Simulation summary

Calculations on a neutral vacancy on the gallium sublattice (site 2 of 2) in Cu11Ga3 [Pm] (28-atom supercell) with optB88-vdW yield a mean density of states in a window of roughly ±0.4 eV centred on EF of 0.292 states/eV per atom.